Computed values

Task: estimate the DFT-r2SCAN result for O on As's site at the As core of the Lomer edge dislocation in GaAs (space group F-43m) (Burgers vector 1/2⟨110⟩, line along ⟨110⟩, glide plane (001), core structure: 5/7 ring, one defect per 16.0 Å of line) (remark: this method missed its lab check in Si; includes the potential of a charged line, which depends on the cell; the crystal between the cell's cores is strongly sheared).
Answer: binding energy to the dislocation (positive if they attract, charge -1) 2.03 eV

Q: What does DFT-r2SCAN give for tantalum interstitial at the 90° Shockley partial in Si (space group Fd-3m) (Burgers vector 1/6⟨112⟩, line along ⟨110⟩, glide plane (111), core structure: glide set, with the single-period reconstruction, one defect per 15.4 Å of line) (remark: this method missed its lab check; the clean core has a lower form, which was corrected for)?
A: The binding energy to the dislocation (positive if they attract, charge 0) is 0.88 eV and the binding energy to the dislocation (positive if they attract, charge +1) is 0.94 eV.

Q: What does DFT-r2SCAN give for oxygen interstitial at the C-core 90-degree Shockley partial in SiC (space group F-43m) (Burgers vector 1/6⟨112⟩, line along ⟨110⟩, glide plane (111), core structure: glide set, with the double-period reconstruction, one defect per 12.3 Å of line) (remark: this method missed its lab check in Si; the core shifts or is rebuilt, so it depends on the defects' spacing)?
A: The binding energy to the dislocation (positive if they attract, Fermi level at mid-gap, charge +2 at the core and 0 in the bulk) is 4.48 eV.